Zn$_3$Ni$_{20}$B$_6$ in Fm-3m, No. 225 was studied in r²SCAN, where its imaginary part of the interband dielectric function at 0.5 eV equals 93, its imaginary part of the interband dielectric function at 0.75 eV equals 104, its imaginary part of the interband dielectric function at 1 eV equals 57, its imaginary part of the interband dielectric function at 1.25 eV equals 39, its imaginary part of the interband dielectric function at 1.5 eV equals 27 and its imaginary part of the interband dielectric function at 2 eV equals 17. Ru$_4$Sc$_3$Si in P4/mmm, No. 123 was studied in r²SCAN, where its d$_{NN}$(Ru–Si) equals 2.58 Å and its d$_{NN}$(Sc–Ru) equals 2.73 Å.